| compound | space group | system | method | remark | result |
|---|---|---|---|---|---|
| stannite Cu$_{2}$CdGeS$_{4}$ | - | - | DFT-LDA | - | optical absorption threshold at 10 per micron 1.575 eV; reflectivity R(λ = 589 nm) 28.24 %; refractive index at 589 nm 2.956; extinction coefficient k at 589 nm 0.909; refractive index at 193 nm 2.339; extinction coefficient k at 193 nm 1.795 |
| LaNb$_{2}$Fe$_{9}$ | No. 12 | - | GGA-PBEsol | - | density of electronic states g(E) within roughly 0.4 eV on either side of the Fermi level 1.168 states/eV per atom; near-E$_{F}$ spin polarization -16.91 %; max. atomic spin moment m$_{s}$ 2.143 μB |
| Ag$_{17}$Cu$_{3}$ | No. 1 | Li replacing Ag (site 13 of 17), 1 in 34 | r2SCAN+rVV10 | doubtful | density of electronic states g(E) within roughly 0.4 eV on either side of the Fermi level 0.237 states/eV per atom |
| ScIrSn(10$\bar{1}$0) surface | No. 189 | 19.5 Å film | r²SCAN | - | γ$_{surf}$ 1.6 J/m2 |